| Formula | Symmetry | Functional | Formation enthalpy [eV/atom] |
|---|---|---|---|
| Cs$_{2}$PbCl$_{2}$Br$_{2}$ | I4/mmm | GGA-PBEsol | -1.6 |